First-principles data

crystal & space group & system & theory & workfunction [eV] \\
\hline
(001) monoclinic Mo2 Nb6 Ta1 surface & C2/m & 9.2 Å film & hybrid DFT (HSE06) & 3.65 \\
(100) orthorhombic C1 Hf1 Ti2 surface & Cmmm & 6.9 Å film & hybrid DFT (HSE06) & 4.15 \\
(100) tetragonal Ba4 Ca5 Sr4 surface & I4/m & 22.2 Å film & hybrid DFT (HSE06) & 2.35 \\
BaCu2Sb2 & P4/nmm & (100) surface, 9.3 Å film & DFT-LDA & 4.06 \\